DFT results

Calculations on TiBiAl2O6 in R32 with GGA-PBEsol yield a magnetic moment of 0.1 μB per atom.

Calculations on Hf1 O6 Si1 V1 in P3m1 (at p = 10 GPa) with LDA yield a magnetic moment of 0.1 μB per atom.

Calculations on Mn2 S1 Te1 in P3m1 with optB88-vdW yield a magnetic moment of 0.0 μB per atom.

With GGA-PBE, we obtain for KNaVF6 in F-43m (+2% biaxial strain in the (001) plane) a magnetic moment of 0.1 μB per atom.

Calculations on B1 Br1 Eu2 O3 in P2_1/c with PBE+U yield a magnetic moment of 2.0 μB per atom.

Calculations on Ni2AuAg in C2/m (spins alternating (010) planes) with r²SCAN+rVV10 yield a magnetic moment of 0.0 μB per atom.

Calculations on Cs1 Fe1 S2 in Immm ((001) biaxial strain, ε = -3%) with GGA-PBE yield a magnetic moment of 0.0 μB per atom.

Calculations on H3 Mn1 Na1 in Pm-3m ((111) biaxial strain, ε = -0.75%) with MS2 (remark: not the ground state) yield a magnetic moment of 0.0 μB per atom.

Calculations on Mn3Co3Si2 in P-4m2 with LDA yield a magnetic moment of 1.1 μB per atom.

With GGA-PBEsol, we obtain for Cd1 F3 H3 Ti1 in Pmmm (uniaxial [010] strain of +2.4%) a magnetic moment of 0.0 μB per atom.

With GGA-PBEsol, we obtain for Co1 Fe2 Ni1 Pd2 in Amm2 (uniaxial [010] strain of +1.5%) a magnetic moment of 1.5 μB per atom.

With GGA-PBE, we obtain for an isolated sheet of Hf1 Mn1 P1 Te2 a magnetic moment of 0.6 μB per atom.